First-principles data

At the PET-OMat-S (machine-learned potential) level, HfZrTaVTe8 (space group P2/m) (remark: doubtful: it includes the strain energy of another functional's geometry) shows an excess enthalpy over a mechanical mixture of P2/m HfZrTa2Te8 and P2/m HfZrV2Te8 of -10.44 meV/atom.